Simulation summary

1. Sr4Pd6Cu2SnSb7 in Cm, #8, intermediate pair configuration: PBEsol (remark: doubtful: the cells may differ in a second way, such as a distortion that only some of them made, so their differences needn't come from the stated change) energy of the pair relative to the two isolated defects -0.370 eV
2. CdAg5Al10 in Imm2, #44, intermediate pair configuration: MACE-MPA-0 (machine-learned potential) (remark: doubtful: the cells may differ in a second way, such as a distortion that only some of them made, so their differences needn't come from the stated change) energy of the pair relative to the two isolated defects -0.014 eV
3. LuIn8As9 in Cm, #8, closely spaced dopants: r2SCAN0+SOC (remark: doubtful: it includes the strain energy of another functional's geometry) energy of the pair relative to the two isolated defects -0.038 eV
4. Pt6NbAl8 in Cm, #8, intermediate pair configuration: BEEF-vdW (remark: doubtful: it includes the strain energy of another functional's geometry) energy of the pair relative to the two isolated defects -0.787 eV
5. GaPb5STe5 in P1, close pair: HSE06 (remark: doubtful: it includes the strain energy of another functional's geometry) energy of the pair relative to the two isolated defects -0.269 eV
6. Y7Sc7Te2Se12 in P1, close pair: PBEsol (remark: doubtful: the cell, or its vacuum, may be too small for this result) energy of the pair relative to the two isolated defects -0.038 eV
7. Ga2Al5SiP2Sb6 in Cm, #8, closely spaced dopants: HSE06 (remark: doubtful: it includes the strain energy of another functional's geometry) energy of the pair relative to the two isolated defects -0.460 eV
8. Na8SbSe7 in Cm, #8, intermediate pair configuration: r2SCAN+rVV10 (remark: doubtful) energy of the pair relative to the two isolated defects -0.714 eV
9. NaSc7C6 in P1, #1, intermediate pair configuration: MACE-MPA-0 (machine-learned potential) energy of the pair relative to the two isolated defects 0.033 eV
10. Zr7SnNb2C4N6 in Cm, #8, two widely spaced dopants: SG4 (remark: doubtful: it includes the strain energy of another functional's geometry) energy of the pair relative to the two isolated defects -0.063 eV
11. ordered Ge1.5Si15.5Ga in Fmm2, #42, two widely spaced dopants: HSE06 (remark: doubtful: it includes the strain energy of another functional's geometry) energy of the pair relative to the two isolated defects -0.042 eV
12. Hg2Sb12Se7Te14 in R3, #146, two widely spaced dopants: rVV10 (remark: doubtful) energy of the pair relative to the two isolated defects -0.008 eV
13. Zn25Fe2Se27 in I-4m2, #119, intermediate pair configuration: GAM (remark: doubtful: it includes the strain energy of another functional's geometry) energy of the pair relative to the two isolated defects -0.040 eV
14. Sr3Sn12P2Se13 in P1, #1, closely spaced dopants: LDA (remark: doubtful: it includes the strain energy of another functional's geometry) energy of the pair relative to the two isolated defects -0.080 eV
15. CdPd8Te6 in P1, #1, two widely spaced dopants: PBEsol (remark: doubtful: the reference from which the result counts may be unsound) energy of the pair relative to the two isolated defects 0.096 eV
16. Mg2Ac4Ni2O11N in Pm, #6, closely spaced dopants: BEEF-vdW (remark: doubtful: it includes the strain energy of another functional's geometry) energy of the pair relative to the two isolated defects -2.524 eV